La4O3S3 (space group P2/m) | PBEsol+D3(BJ) | electron band mass: 0.74 m0
HfZrTi2Si4 (space group Pm) | GGA-PBEsol | volume: 15.8 Å^3/atom